First-principles data

formula & space group & case & theory & cell volume per atom [Å^3/atom] \\
\hline
GeIrF6 & P-3 & - & DFT-PBEsol & 13.2 \\
FeCoSi & P3m1 & +2% biaxial strain in the (11-20) plane & DFT-PBEsol & 10.8 \\
FeCo2Ni2 & No. 160 & under biaxial strain of +0.75% in the (0001) plane & MEAM (force field) & 11.3 \\
ordered Y2Hf1.5Zr1.5O9 & No. 8 & - & MS2 & 14.0 \\
AlGaNb2O8 & Cm & +1% uniaxial strain along [001] & DFT-PBEsol & 12.1 \\
Mg2Pt2ZnIn & No. 115 & pressurized to 4 GPa & r2SCAN+D3(BJ)-ATM & 18.8 \\
GeMg4O5 & No. 139 & pressurized to 5 GPa & DFT-PBEsol & 9.9 \\
ZrNbV4 & No. 8 & - & DFT-HSE06 & 15.6 \\